Calculated properties

Within scalar-relativistic Hartree-Fock, a neutral H atom interacting with a neutral Ge atom in vacuum (lowest state found, referenced to the free atoms) (remark: not checked against measurements) is found to have a V(r = 1.2 Å) of -0.024 eV and a V(r = 1.3 Å) of -1.075 eV. Within r²SCAN+rVV10, a substrate-free ZrO₂ film 2 cation layers thick, cut parallel to the (100) plane of the monoclinic P21/c crystal (unpassivated) (remark: not checked against measurements) is found to have a mean d(M–O_2c) at the surface of 1.96 Å, an average q_Bader of surface O bound to 2 cations of -1.20 e, a mean d(M–O_4c) at the surface of 2.22 Å and an average q_Bader of surface O bound to 4 cations of -1.37 e. the addition channel of the gas-phase MoO₂F₂ + SiH₄ reaction leading to MoH(O)(SiH₃O)F₂ was studied in ωB97X-D3(BJ), where its d(Si–H) of the broken bond in the product equals 2.95 Å, its MBO(Si···H) for the cleaved bond in the product equals 0.00, its length of the newly formed Mo–H bond in the product equals 1.69 Å, its Mayer bond index for the Mo-H bond formed in the product equals 0.93, its length of the newly formed Si–O bond in the product equals 1.67 Å and its Mayer bond index for the Si-O bond formed in the product equals 0.96. Within DFT-PBEsol, polar orthorhombic (Pca21) ZrO2 with Ca on 3.12% of the cation sites and compensating vacancies on 1.56% of the O sites ((111) film at -3% biaxial strain, one quasi-random Zr31CaO63 cell) (remark: not checked against measurements) is found to have a mean static k value at fixed strain of 26.7, an out-of-plane static dielectric constant at fixed strain of 28.8, a mean optical dielectric constant of 5.45, an ε_a at fixed strain (static, long axis) of 21.2, a b-axis static k value at fixed strain of 26.1 and an ε_cc(0) at fixed strain, c being the polar axis of 32.7. The reaction Si-H* + Si2H6 → Si-SiH3* + SiH4 (ligand exchange on a hydrogen-ended surface) on Si(100)-2×1 fully terminated by H–Si–Si–H dimers (slab area 1.18 nm² per cell) was studied in rev-vdW-DF2//r²SCAN+rVV10 (remark: not checked against measurements), where its reactant E_ad (negative for exothermic adsorption) equals -0.40 eV, its reaction energy from separated reactants to separated products equals -0.34 eV, its energy of the adsorbed products relative to the separated reactants, prior to desorption equals -0.51 eV and its energy of desorption of the volatile reaction product equals 0.17 eV. Within hybrid DFT (HSE06), tetragonal P42/nmc ZrO₂ with Sc and V substituting 3.12% and 3.12% of the cations, respectively (fully relaxed, single Zr₃₀ScVO₆₄ SQS) (remark: the same calculation in r2SCAN+rVV10 missed its lab check) is found to have a mean static k value at fixed strain of 45.6, a minimum principal value of the static relative permittivity tensor at fixed strain of 20.3, an intermediate principal static dielectric constant at constant strain of 56.8 and a maximum principal value of the clamped static dielectric tensor (constant strain) of 59.7. Within r²SCAN+rVV10, a free-standing (10-10) film of 6 cation layers cut from wurtzite (P63mc) GaN (2×1 cell, with 1 NH3 taken up on each face per 33 Å² cell) (remark: not checked against measurements) is found to have a mean d(M–N_3c) at the surface of 1.87 Å, an average q_Bader of surface N bound to 3 cations of -1.56 e, a mean d(M–N_4c) at the surface of 1.95 Å, an average q_Bader of surface N bound to 4 cations of -1.60 e, a mean metal–ligand bond length of surface NH species attached to 3 metal centres of 1.94 Å and an average Bader charge of surface NH bonded to 3 cations of -1.07 e. gaseous InMe(SH)⁻ (singlet, anion of: methyl(sulfanyl)indium) was studied in ωB97X-D3(BJ), where its zero-point vibrational energy (ZPVE) equals 1.157 eV, its lowest vibrational frequency in the harmonic approximation equals 58 cm-1 and its max. harmonic vib. freq. equals 3090 cm-1. HfCl4 adsorbed on a full inhibitor layer of butylamine (bound by BuNH2 → C4H10N* + ½ H2; 6.1 per nm²), less one molecule per cell, on bare tungsten(110) (simulation cell cross-section 1.48 nm²) was studied in transition-state theory on r²SCAN+rVV10 (remark: not checked against measurements; with estimated vibrations), where its log10 of the first-order rate constant for molecular desorption in s⁻¹ at 150 °C equals 12.7. Within hybrid DFT (HSE06), substitutional Mn on the Zn site in ZnO (M_tot = 3 μ_B at q = +2, M_tot = 4 μ_B at q = +1) (remark: such barriers missed their lab check, and real ones can be far lower) is found to have a classical thermal barrier for hole capture from the 1D configuration-coordinate model, starting charge state +1 of 0.19 eV. Within one-shot HSE06 on r²SCAN+rVV10 orbitals and geometries, a free-standing (110) film of 8 cation layers cut from monoclinic (P21/c) HfO2 (with 3 HF taken up on each face per 38 Å² cell) (remark: not checked against measurements; sensitive to the arrangement of H; the k-mesh can miss a band edge) is found to have a VBM depth below the mean vacuum level of the two faces of 8.79 eV, a χ (mean of both faces) of 2.82 eV and a calculated bandgap energy (counting any surface states) of 5.97 eV. Within rev-vdW-DF2, Si₃H₈(a) + Br(a) → SiH₃SiH₂SiH₂(a) + HBr(a) on Mo₃Si(110) (Si-terminated) is found to have a d_TS(Si-H), breaking bond of 2.21 Å, a H-Br bond length in the transition state (forming bond) of 1.59 Å, a magnitude of the TS imaginary frequency with the slab atoms held fixed of 83 cm-1, a net QTAIM charge on the adsorbate in the transition state of -0.63 e and a ZPE(TS) − ZPE(reactant state) of -0.10 eV. the reaction (CH3)2NNH2* → N(CH3)2* + NH2* on Ru(0001) was studied in rev-vdW-DF2 (remark: not checked against measurements), where its energy change of the surface reaction, each species adsorbed on its own equals -1.45 eV. S-doped wurtzite Zn₀.₆₇Mg₀.₃₃O (4.17% anion substitution) (fully relaxed, single Zn₃₂Mg₁₆O₄₆S₂ SQS) was studied in hybrid DFT (HSE06) (remark: the same calculation in r2SCAN+rVV10 missed its lab check), where its ordinary component of the high-frequency dielectric tensor, E ⊥ c equals 3.43 and its electronic contribution-only relative permittivity ε_∞,33, 3 ∥ c equals 3.50. Within rev-vdW-DF2, the band of the symmetric Al-O stretch of O bonded to two Al and Hf (mixed with the Hf-O stretch of O bonded to two Al and Hf; skeletal bend at Al bonded to six O; one mode per cell) at the reacting site after the step O-H* + Hf(OMe)4 → O-Hf(OMe)3* + MeOH on hydroxylated α-Al2O3(0001), with 15.3 bridging OH per nm² (1.4 nm² cell) (remark: not checked against measurements; the product may have lower forms; less sure, as it couples to atoms that were held) is found to have an infrared intensity per cell for polarization perpendicular to the surface of 130 km/mol. Within LC-ωPBE + transition-state theory with a kT/h prefactor, a near-interface N dangling bond back-bonded to two Si for Si₃N₄ on polar GaN faces (2.4 Å into the amorphous Si3N4 from interface 2, the N face, (000-1), of GaN against Si3N4, total charge 0, reaction: N• + H2 → N-H + H) (remark: one path at one site in one model; the released atom ends up bonded, not free; not checked against measurements) is found to have a common logarithm of the forward rate coefficient in s⁻¹, with zero-point correction, at 125 °C of 1.7 and a common logarithm of the forward rate coefficient in s⁻¹, with zero-point correction, at 400 °C of 6.5. Within B2GP-PLYP-D3(BJ)//ωB97X-D3(BJ), the gas-phase dissociative electron attachment e⁻ + GeMe2(vinyl) → GeMe(vinyl)⁻ + CH3 (remark: not checked against measurements) is found to have an E_th (thermochemical, 0 K) of 1.25 eV. the gas-phase reaction La(hfac)3 → La(hfac)2 + hfac (hfac: hexafluoroacetylacetonato) was studied in ωB97M(2)//PBE0-D3(BJ) (remark: not checked against measurements), where its bond dissociation enthalpy at 298 K equals 472.1 kJ mol⁻¹. Within r²SCAN-D4//ωB97X-D3(BJ), the gas-phase electron-impact dissociative ionization GeH₂(OH₂) + e⁻ → GeH₂⁺ (weakly bound complex) + H₂O + 2e⁻ (remark: not checked against measurements) is found to have an E_th (thermochemical, 0 K) of 9.48 eV. CH3C(CH3)OH adsorbed on Mo(110) was studied in RPBE//rev-vdW-DF2 (remark: the same calculation in rev-vdW-DF2 missed its lab check), where its ΔE_f (vs. CH₄(g), H₂O(g), H₂(g)) equals 3.22 eV. Within hybrid DFT (HSE06), a complex of substitutional B on the C site and a C vacancy defect in 3C-SiC (at the lowest point of the migration energy curve) (remark: not checked against measurements) is found to have a ΔV_rel (q = +1, E_F = E_V) of 4.0 Å^3 and a charge-state +1 relaxation volume, Fermi level pinned to the conduction band edge of 3.6 Å^3. Within r²SCAN+rVV10//rev-vdW-DF2, CoAl(110) slab with Al/Co termination and an AlF adsorbate layer (cell cross-section 0.91 nm^2) (remark: not checked against measurements; lies above a mixture of thinner and denser layers in rev-vdW-DF2; the energy of spin polarization is rev-vdW-DF2's; the program warned about an electronic state; the slab's lower magnetic state isn't used) is found to have a coverage-averaged adsorption energy at 4.4/nm², per adsorbate, negative when stable of -3.51 eV. The reaction Si-OH + HF → Si-F + H2O of one molecule with one Si-OH bond in amorphous SiO₂ with one OH group per six Si atoms (Si₃₆O₇₅H₆ model) (local geometry of one 1.62 Å bond selected for an energetically low transition state: target Si linked to 4 O, outgoing O to 1 H and 1 Si at 122° relative to the reacting bond) was studied in r²SCAN+rVV10 (remark: this method missed its lab check on reaction energies; the glass is a bond-switching model; counted from a lower form of the glass), where its Δ_rG at 25 °C and gas partial pressures of 1 bar each, with the by-product released as a gas equals -0.28 eV, its Δ_rG at 400 °C and gas partial pressures of 1 bar each, with the by-product released as a gas equals -0.31 eV and its Δ_rG at 900 °C and gas partial pressures of 1 bar each, with the by-product released as a gas equals -0.32 eV. Within ωB97M-V//ωB97X-D3(BJ), the gas-phase dissociation MgH(iPr) → MgH + iPr (remark: not checked against measurements) is found to have a bond dissociation energy at 0 K of 2.22 eV.